formula; space group; system; method; remark; result
Ir; Fm-3m, cubic; randomly distributed Ta_Ir substitutional defects, c = 5.8/100 per lattice site; LDA on PBEsol geometries; -; electronic density of states at the Fermi energy, N(EF) 0.85 states/(eV atom)
beta-Si3N4; -; B_{Si}–V_{N} pair, 3-fold Si-coordinated N site, mean distance 1.73 Å, total magnetic moment 0 μB for q = 0 and 1 μB for q = -1; HISS; "one charge is never the lowest (negative U); such values missed their lab check"; free-to-bound emission linewidth at 0 K (hole capture in charge state -1) 0.57 eV